Calculated properties

r²SCAN+D3(BJ) gives MgCuO2 (P4/mmm) (remark: doubtful: it includes the strain energy of another functional's geometry) an energy relative to the composition-weighted average of MgO and CuO in their Fm-3m forms of -27.36 meV atom⁻¹.